- monoclinic IrO₄Ta (space group P2/c): DFT-PBEsol lowest optical phonon at the zone centre (negative if imaginary) 97.21 cm⁻¹
- trigonal ordered Zr₀.₂Ti₀.₈Te₂ (space group P-3m1): r2SCAN-L theoretical band gap 0.00 eV
- monoclinic SbSe₄Te (space group C2/m), ordered variant in R-3m: OFR2 density of states within about 0.4 eV of the Fermi level 0.330 states/eV per atom
- orthorhombic MoNb₂O₈ (space group Cmm2), +3% isotropic strain within the (001) plane: DFT-PBEsol hole mass (harmonic mean over directions) 2.504 m_e, mean in-plane stress, positive in tension 13.30 GPa